First-principles data

With LAK, we obtain for NaHg (Pm-3m) (at 4 GPa) (remark: doubtful: it includes the strain energy of another functional's geometry) an enthalpy relative to the Pmma phase of -22.45 meV atom⁻¹.